crystal	case	functional	remark	result
an N vacancy near the interface of pseudomorphic Al0.5Ga0.5N on GaN(0001)	0.9 Å into the GaN from interface 2, the N face, (000-1), of GaN against Al0.5Ga0.5N, at a site bonded to 1 Al + 3 Ga	HISS	one site in one model; a metastable level in HSE06; the same calculation in HSE06 missed its lab check	energy of the +3/+2 transition level relative to the valence-band edge of GaN 1.04 eV; energy of the +2/+1 transition level relative to the valence-band edge of GaN 0.87 eV
missing O atom near the interface of an Al<sub>2</sub>SiO<sub>5</sub> film on GaN(0001)	2.5 Å into amorphous Al<sub>2</sub>SiO<sub>5</sub> from interface 2 (N face, (000-1), of GaN against Al<sub>2</sub>SiO<sub>5</sub>), site bonded to 1 Al + 1 Si	HSE	one site in one model; a nearby site is lower; a lower state of another sort isn't counted; not converged with the cell's size; a lower structure may be missing; this method missed its lab check	energy of the +2/0 transition level relative to the valence-band edge of GaN 2.22 eV; (+2/0) charge transition level below the CBM of GaN 0.99 eV; thermodynamic charge-state transition energy (+2/0) measured from the valence band top of amorphous Al<sub>2</sub>SiO<sub>5</sub> 3.13 eV; trap level (+2/0) below E<sub>C</sub> of a-Al<sub>2</sub>SiO<sub>5</sub> 2.58 eV